{"compound": "methylated a-SiO₂ (SiOCH model) with 2.8 Si-CH₃ and 1.4 OH per nm²", "system": "reaction [C4H11O3Si]* + Ru(tmm)(CO)3 → [C4H11O3Si]Ru(tmm)(CO)2* + CO (Ru(tmm)(CO)3 = tricarbonyl(trimethylenemethane)ruthenium) at a full inhibitor layer of butyltrihydroxysilane (bound by Si(nBu)(OH)3 → SiC4H11O3* + H*; 2.8 per nm²), less one molecule per cell,, 1.45 nm² periodic slab, gas held at 10 Pa", "method": "transition-state theory on ωB97M-V//r2SCAN+rVV10", "remark": "not checked against measurements; an unconfirmed saddle; one patch of a glass that a learned potential made; the slab may have a lower form; with estimated vibrations", "common logarithm of the net per-site reaction rate in s⁻¹ at 150 °C, competition from other reactions ignored": -14.3, "common logarithm of the net per-site reaction rate in s⁻¹ at 250 °C, competition from other reactions ignored": -11.7, "common logarithm of the net per-site reaction rate in s⁻¹ at 350 °C, competition from other reactions ignored": -9.9}
{"compound": "low-density non-crystalline InGaZnO₄ (mass density 5.24 g/cm³)", "system": "O atom (bonded to 2 In and 2 Zn; 2.98 Å from the defect) at interstitial H (charge -1; as a hydroxyl; nearest metals Zn at 2.7 Å, In at 2.8 Å, Ga at 2.8 Å, In at 3.0 Å and Zn at 3.1 Å)", "method": "r2SCAN", "remark": "such values missed their lab check; a learned potential made the glass; metals trap two of the electrons, and in HSE06 such forms are almost never as stable as charge +1; includes a lasting rearrangement of the glass", "oxygen-17 quadrupolar coupling C_Q [MHz]": 3.01, "quadrupolar asymmetry": 0.20}
{"compound": "reaction Ru(EtCp)2* → Ru(EtCp)* + (EtCp)* on Ru(0001) precovered with 10.1 H per nm²", "system": "in-plane cell area 1.59 nm²", "method": "r2SCAN+rVV10//rev-vdW-DF2", "remark": "the same calculation in rev-vdW-DF2 missed its lab check on clean surfaces' barriers; the search may have missed a lower arrangement of the layer; the clean surface's value is doubtful; DFT didn't follow the whole path", "transition-state destabilisation relative to the clean surface, both energies referenced to the gas (positive = less stable) [eV]": 0.08}
{"compound": "HfO₂", "space_group": "Pca2₁, #29", "system": "Re_Hf", "method": "DD-RSH-CAM", "luminescence band width at room temperature for capture of an electron by the defect with charge +1 [eV]": 0.87}